Computed values

Q: What does hybrid DFT (HSE06) give for CSi<sub>3</sub> in Pmmn?
A: The density of electronic states g(E) within roughly 0.2 eV on either side of the Fermi level is 0.022 states/eV per atom.

Task: estimate the PBEsol+SOC result for Lu<sub>4</sub>Au<sub>3</sub>Li in P4/mmm (on the lattice of Y4Au3Li).
Answer: density of electronic states g(E) within roughly 0.2 eV on either side of the Fermi level 0.524 states/eV per atom

Task: estimate the DFT (r2SCAN) result for Zr<sub>3</sub>S<sub>3</sub>Se<sub>2</sub>Te in P3m1.
Answer: density of electronic states g(E) within roughly 0.2 eV on either side of the Fermi level 0.192 states/eV per atom

Task: estimate the r2SCAN-L result for FePt<sub>2</sub>Pd in P4/mmm (remark: not the ground state).
Answer: density of electronic states g(E) within roughly 0.2 eV on either side of the Fermi level 0.770 states/eV per atom, average electron speed at the Fermi level 4.928 10⁵ m/s, spin polarization near the Fermi level -23.78 % and maximum atom-resolved spin moment 3.125 Bohr magnetons

Task: estimate the BEEF-vdW result for Ti3NbZn2 in P4/mmm.
Answer: density of electronic states g(E) within roughly 0.2 eV on either side of the Fermi level 1.141 states/eV per atom

Task: estimate the DFT (PBEsol) result for Co<sub>3</sub>NiMn<sub>4</sub> in Im-3m.
Answer: density of electronic states g(E) within roughly 0.2 eV on either side of the Fermi level 0.853 states/eV per atom, spin polarization near the Fermi level 54.31 % and maximum atom-resolved spin moment 2.964 Bohr magnetons

Q: What does SCAN give for Ti2S in P63/mmc (on the lattice of Ti2Se)?
A: The density of electronic states g(E) within roughly 0.2 eV on either side of the Fermi level is 0.772 states/eV per atom.

Task: estimate the r2SCAN+SOC result for FeNi<sub>4</sub> in Immm.
Answer: density of electronic states g(E) within roughly 0.2 eV on either side of the Fermi level 0.946 states/eV per atom, maximum atom-resolved spin moment 3.008 Bohr magnetons and maximum absolute local orbital moment 0.053 Bohr magnetons

Q: What does GW (G₀W₀@PBEsol) give for beta-NiMn?
A: The density of electronic states g(E) within roughly 0.2 eV on either side of the Fermi level is 0.696 states/eV per atom and the spin polarization near the Fermi level is -43.67 %.

Q: What does HSEsol give for tantalum monoboride in Cmcm (+0.8% biaxial strain in the (001) plane)?
A: The density of electronic states g(E) within roughly 0.2 eV on either side of the Fermi level is 0.189 states/eV per atom, the average electron speed at the Fermi level is 7.323 10⁵ m/s, the total energy per atom referenced to zero strain is 2.869 meV per atom and the mean in-plane normal stress in the tension-positive convention is 5.154 GPa.

Task: estimate the DFT (r2SCAN) result for Pt2CuAl in Pmmm.
Answer: density of electronic states g(E) within roughly 0.2 eV on either side of the Fermi level 0.223 states/eV per atom, average electron speed at the Fermi level 8.927 10⁵ m/s, Hill shear modulus 81.35 GPa, isotropic Young's modulus in the Voigt–Reuss–Hill (VRH) scheme 217.0 GPa, Poisson's ratio from the Hill-averaged bulk and shear moduli 0.333 and longitudinal sound speed in the polycrystalline material 4.738 km/s

Task: estimate the hybrid DFT (HSE06) result for W<sub>3</sub>VC<sub>2</sub>N<sub>2</sub> in R-3m (on the lattice of Ti3VC2N2).
Answer: density of electronic states g(E) within roughly 0.2 eV on either side of the Fermi level 0.452 states/eV per atom